Computed values

- HfCuSiAs (space group #129), (113) face: GGA-PBEsol surface formation energy 1.6 J/m2